- tetragonal Cu₂SrO₄ (space group I4₁/a): r2SCAN calculated smallest valence-to-conduction band gap at the same k-point 1.030 eV